First-principles data

a shorted capacitor of polar (Pca21) ZrO2 (001) between W(110) electrodes, 8 cation planes thick, bcc W strained to fit the film, abrupt single-domain model, polarization counted from cubic fluorite, with 1/2 O removed for each outermost cation at its top interface / RPBE on r²SCAN+rVV10 geometries (remark: not checked against measurements; such voltages were far off in lab checks, mostly with the wrong sign) / V_bi at D = 0 (top electron barrier minus bottom): -0.31 V